Simulation summary

Calculations on Ta3AlC in Cmcm with DFT (PBEsol) (remark: without LO-TO splitting) yield a top zone-centre optical mode of 700 cm⁻¹.